At the r²SCAN+SOC level, tetragonal BaPtGaSn₂ [I4mm] (remark: doubtful: it includes the strain energy of another functional's geometry) shows a ΔH_f of -0.73 eV atom⁻¹.
At the PBEsol+D3 level, monoclinic Al₂SeSCl₂ [Pm] (remark: doubtful: it includes the strain energy of another functional's geometry) shows a ΔH_f of -1.26 eV atom⁻¹.
According to AM05, PtAg3 [Pm-3m] (remark: doubtful: it includes the strain energy of another functional's geometry) has a ΔH_f of 0.03 eV atom⁻¹.
At the WC level, tetragonal BaSrMg₂Co₂Ga₄ [P4/mmm] (1/1 SL) (remark: doubtful: it includes the strain energy of another functional's geometry) shows a ΔH_f of -0.30 eV atom⁻¹.
At the r²SCAN level, orthorhombic HfZr₂Rh₃ [Immm] shows a ΔH_f of -0.94 eV atom⁻¹.
According to r²SCAN, trigonal YHf₂N₃ [P-3m1] has a ΔH_f of -2.03 eV atom⁻¹.
According to LDA, orthorhombic InGaAsSb [P222₁] has a ΔH_f of -0.15 eV atom⁻¹.
At the rSCAN level, BaAu2Al2 [P4/nmm] shows a ΔH_f of -0.63 eV atom⁻¹.